Simulation summary

| crystal | symmetry | functional | D_calc [g/cc] |
|---|---|---|---|
| Li3CuMo2O8 | No. 166 | PBEsol | 4.50 |